Calculated properties

| Formula | Symmetry | Theory | Distance to the next valence band [eV] |
|---|---|---|---|
| LaKFr$_2$F$_6$ | Fm-3m, #225 | r2SCAN | 0.00 |